Mg2TlLiCl6 [C2/c] by r2SCAN+rVV10 -> nearest neighbours (Mg–Cl) 2.31 Å, nearest neighbours (Li–Cl) 2.32 Å, nearest neighbours (Tl–Cl) 3.10 Å
TiTa14W [Cmmm] by DFT (r2SCAN) -> nearest neighbours (Ta–W) 2.78 Å, nearest neighbours (Ti–Ta) 2.83 Å, nearest neighbours (Ta–Ta) 2.84 Å
Sc5LaSb6 [C2/m] by r2SCAN+rVV10 -> nearest neighbours (Sc–Sb) 2.87 Å, nearest neighbours (La–Sb) 3.12 Å
MnMoNb2 [Pmma] by DFT (r2SCAN) -> nearest neighbours (Nb–Mn) 2.69 Å, nearest neighbours (Nb–Mo) 2.73 Å
GaMnNa2F8 [Cmmm] by r2SCAN+U -> nearest neighbours (Mn–F) 1.81 Å, nearest neighbours (Ga–F) 1.82 Å, nearest neighbours (Na–F) 2.20 Å
K2NaPuO5 [Immm] by DFT (r2SCAN) -> nearest neighbours (Pu–O) 1.93 Å, nearest neighbours (K–O) 2.63 Å, nearest neighbours (Na–O) 2.93 Å
anti-ThCr2Si2-type BiHo2O2 by DFT (r2SCAN) -> nearest neighbours (Ho–O) 2.21 Å, nearest neighbours (Ho–Bi) 3.53 Å
Fe9HfY2 [R-3m] by DFT (r2SCAN) -> nearest neighbours (Fe–Fe) 2.43 Å, nearest neighbours (Hf–Fe) 2.93 Å, nearest neighbours (Y–Fe) 2.95 Å
Ce2AsTe3 [P-4m2] by r2SCAN+rVV10 -> nearest neighbours (As–Te) 3.07 Å, nearest neighbours (Ce–Te) 3.21 Å
C28H28MnN6O12 [P-1] by r2SCAN+rVV10 -> nearest neighbours (Mn–O) 2.15 Å
AgY2Si3 [Fmmm] by DFT (r2SCAN) -> nearest neighbours (Si–Si) 2.33 Å, nearest neighbours (Ag–Si) 2.40 Å, nearest neighbours (Y–Si) 3.06 Å, nearest neighbours (Y–Ag) 3.13 Å
AlV2Te4 [Fd-3m] by r2SCAN+rVV10 -> nearest neighbours (Al–Te) 2.63 Å, nearest neighbours (V–Te) 2.79 Å
TaTeO5 [P1] by DFT (r2SCAN) -> nearest neighbours (Ta–O) 1.83 Å, nearest neighbours (Te–O) 1.87 Å
Ti2S [Pnma] by DFT (r2SCAN) -> nearest neighbours (Ti–S) 2.42 Å
SnAlS2 [I4/mcm] by DFT (r2SCAN) -> nearest neighbours (Al–S) 2.29 Å, nearest neighbours (Sn–S) 2.99 Å
Sc3TiTa3N8 [R-3m] by DFT (r2SCAN) -> nearest neighbours (Ti–N) 2.08 Å, nearest neighbours (Ta–N) 2.14 Å, nearest neighbours (Sc–N) 2.20 Å